Simulation summary

* Ru6Cd5P [Immm]: AM05 density of states within about 0.4 eV of the Fermi level 1.120 states/eV per atom, spin polarisation near the Fermi level -1.54 %, largest spin moment on one atom 0.422 μB
* InNi5 [Cmmm], without spin polarization: r2SCAN meta-GGA density of states within about 0.4 eV of the Fermi level 1.551 states/eV per atom, energy relative to the ferromagnetic start 33.75 meV per Ni atom
* Ni6Mn3CrNb2 [C2/m], cell parameters taken from Nb2CrMn3Ru6: HSE06 hybrid DFT density of states within about 0.4 eV of the Fermi level 0.348 states/eV per atom, spin polarisation near the Fermi level 49.46 %, largest spin moment on one atom 4.163 μB
* Ni3Pd3GeSi5 [P4mm], [110] axis strained uniaxially by -1.2%: DFT (PBEsol) density of states within about 0.4 eV of the Fermi level 0.298 states/eV per atom, energy relative to the unstrained cell 1.536 meV/atom, uniaxial stress, positive in tension -3.082 GPa
* ZnGeAs2 [Ama2]: r2SCAN meta-GGA density of states within about 0.4 eV of the Fermi level 0.086 states/eV per atom, energy relative to the I-42d order 39.37 meV/atom
* VNb11 [Cmmm]: DFT (PBEsol) density of states within about 0.4 eV of the Fermi level 1.413 states/eV per atom
* ZrNb3Se8 [R-3m], +1.2% biaxial strain in the (0001) plane: vdW-DF-C09 density of states within about 0.4 eV of the Fermi level 0.569 states/eV per atom
* AgCu3O4 [Fmmm]: vdW-DF3-opt1 (remark: doubtful: the average over energy may be far from the value at the Fermi level itself, and can even change the other way) density of states within about 0.4 eV of the Fermi level 0.511 states/eV per atom